First-principles data

reaction MoH2(EtCp)2(g) + 2 (CH3)3CNH2(g) → Mo(s) + 2 CH3CN(g) + 9 C2H4(g) by r2SCAN+rVV10//rev-vdW-DF2 (remark: this method missed its lab check, putting depositions too far uphill) -> ΔE_rxn (electronic) 9.66 eV, Gibbs free energy of reaction at 200 °C and 1 bar partial pressure of each gas 2.49 eV, Gibbs free energy of reaction at 300 °C and 1 bar partial pressure of each gas 1.14 eV, Gibbs free energy of reaction at 400 °C and 1 bar partial pressure of each gas -0.19 eV